{"compound": "ZnGaPS", "space_group": "R3m", "method": "HSE06", "theoretical energy gap [eV]": 2.8}
{"compound": "Pr2Ir3Al", "space_group": "P63/mmc", "method": "r2SCAN", "average volume per atom [Å^3/atom]": 19}
{"compound": "γ-calcium orthogermanate", "method": "HSE06", "theoretical energy gap [eV]": 5.5}
{"compound": "Pd5InSe2", "space_group": "I4/mmm", "method": "r²SCAN+rVV10", "average volume per atom [Å^3/atom]": 18}
{"compound": "Al2SiTe", "space_group": "I-42d", "method": "HSE06+D3", "theoretical lowest direct bandgap [eV]": 1.51, "theoretical E_gap with SO coupling [eV]": 1.39, "density ρ [g/cm^3]": 3.43, "energy relative to the most stable decomposition products [meV/atom]": 70}
{"compound": "hexagonal praseodymium(III) oxide", "method": "the study of doping limits (r²SCAN, against HSE06's band edges)", "Fermi-level limit for hole doping, measured upward from the top of the valence band [eV]": 1.11}
{"compound": "Ga2SnO4", "space_group": "P-62c", "method": "HSE06", "formation energy [eV/atom]": -1.5}
{"compound": "cubic Ca2Sn", "space_group": "Fm-3m", "method": "HSE06", "theoretical lowest direct bandgap [eV]": 1.22, "theoretical E_gap with SO coupling [eV]": 0.93, "measured": "Ca2Sn (Pnma): band gap = 0.9 eV (298 K, from conductivity slope or optical absorption edge, not stated which)"}
{"compound": "YZr4N4", "space_group": "C2/m", "system": "(201) facet", "method": "r2SCAN", "vacuum work function [eV]": 2.9}
{"compound": "BeGeAs2", "space_group": "I-42d", "system": "start: r²SCAN", "method": "G₀W₀@r²SCAN", "minimum direct G0W0 band gap (r2SCAN starting point) [eV]": 1.89, "difference between the direct and fundamental band gaps (G0W0 from r2SCAN) [eV]": 0.37}
{"compound": "LaMn2P2", "space_group": "I4/mmm", "system": "(001) facet", "method": "r2SCAN", "surface energy per unit area [J/m²]": 1.0}
{"compound": "NiRhGe2", "space_group": "Pmc21", "system": "(110) surface", "method": "the study of adsorption in HSE06+D4 (starting from r²SCAN's structures)", "adsorption energy E_ads of CO calculated using HSE06 with the D4 dispersion correction [eV]": -1.51}
{"compound": "Ag8Cd16PtAl7O32", "space_group": "Cm", "method": "r2SCAN", "density ρ [g/cm^3]": 6.62, "energy relative to the most stable decomposition products [meV/atom]": 131, "E_coh [eV/atom]": 4.02}
{"compound": "Ba3Ge2Se7", "space_group": "P21/c", "system": "(001) surface", "method": "r²SCAN+rVV10", "remark": "perhaps lowered by a distortion", "surface energy per unit area [J/m²]": 0.5}
{"compound": "A15 Mo3Si", "space_group": "Pm-3n", "method": "r²SCAN+rVV10", "density ρ [g/cm^3]": 9.06, "energy relative to the most stable decomposition products [meV/atom]": -64, "E_coh [eV/atom]": 6.04, "density of states at the Fermi level [per eV per atom]": 0.43, "measured": "density = 8.9 g/cm³ (A15)"}
{"compound": "Ba2Pd5Au12", "space_group": "R-3m", "system": "nitrogen interstitial (N_i)", "method": "r2SCAN", "binding energy of a single interstitial N atom [eV]": -2.63, "change in cell volume induced by one extra nitrogen atom [Å^3]": 10.4, "difference in total cell magnetic moment (with minus without one interstitial N atom) [Bohr magnetons]": 0.00}
{"compound": "Ca3Ni2Ge3", "space_group": "Cmcm", "method": "PBEsol", "weighted surface energy of the Wulff shape [J/m²]": 0.88, "area fraction of the dominant facet family in the Wulff shape [%]": 32, "degree of flatness of the equilibrium particle shape": 1.25, "elongation of the crystal's equilibrium form": 1.25, "Wadell sphericity of the Wulff polyhedron": 0.90, "nanoparticle formation energy (size 5 nm) [eV/atom]": -0.461}
{"compound": "BiTe2", "space_group": "C2/m", "method": "HSE06", "theoretical lowest direct bandgap [eV]": 0.64}
{"compound": "YNiGe2", "space_group": "Cmcm", "system": "(131) facet", "method": "r2SCAN", "remark": "on (131), with the saddle 0.14 eV below the gas", "energy barrier for dissociating gaseous H2 on the surface (r²SCAN) [eV]": 0}
{"compound": "Gd4Si3S12", "space_group": "P21/c", "system": "neutral Si vacancy, Si-rich", "method": "r2SCAN", "E_form [eV]": 3.7}
{"compound": "ZrGeTe3", "space_group": "R-3", "system": "elements: metals", "method": "r2SCAN", "E_form of the lowest-energy stoichiometric antisite pair [eV]": 0.13}
{"compound": "MgRhGe", "space_group": "P4/nmm", "method": "r2SCAN", "K_0 [GPa]": 107}
{"compound": "W2B3", "space_group": "Imm2", "method": "r2SCAN", "formation energy [eV/atom]": -0.3}
{"compound": "ZrSi2O6", "space_group": "C2/c", "system": "(110) surface", "method": "r2SCAN", "H2O adsorption energy (ΔE_ads) at a cationic metal or metalloid center [eV]": -1.25, "NH3 adsorption energy (ΔE_ads) at a cationic metal or metalloid center [eV]": -1.25, "adsorption energy difference (H2O minus NH3) at a metal or metalloid cation site [eV]": 0.00}
{"compound": "ErRh6Ge4", "space_group": "P-6m2", "method": "r2SCAN", "formation energy [eV/atom]": -0.8}
{"compound": "CuNbS2", "space_group": "P63mc", "method": "r2SCAN", "K_0 [GPa]": 129}
{"compound": "HfTeSe", "space_group": "P21/m", "system": "(001) facet", "method": "r²SCAN+rVV10", "valence band maximum below the vacuum level [eV]": 5.0}
{"compound": "Ta3O2", "space_group": "Aem2", "method": "r2SCAN", "density ρ [g/cm^3]": 13.44, "energy relative to the most stable decomposition products [meV/atom]": 84, "E_coh [eV/atom]": 7.53, "density of states at the Fermi level [per eV per atom]": 0.05}
{"compound": "ScZr4Te8", "space_group": "R-3m", "method": "r2SCAN", "density ρ [g/cm^3]": 6.11, "energy relative to the most stable decomposition products [meV/atom]": 24, "E_coh [eV/atom]": 4.58, "density of states at the Fermi level [per eV per atom]": 0.48}
{"compound": "CsSmCdSe3", "space_group": "Cmcm", "method": "r²SCAN+rVV10", "remark": "4f moments left out", "net spin moment [μB/atom]": 0.0}
{"compound": "Ba6Zn2Ga", "space_group": "I4/mmm", "method": "r²SCAN+rVV10", "average volume per atom [Å^3/atom]": 43}
{"compound": "Cu2TiTe3", "space_group": "C2/m", "method": "HSE06 with spin-orbit coupling", "minimum direct gap minus fundamental gap from HSE06 with spin-orbit coupling [eV]": 0.17, "HSE06 band gap reduction due to spin-orbit coupling [eV]": 0.08}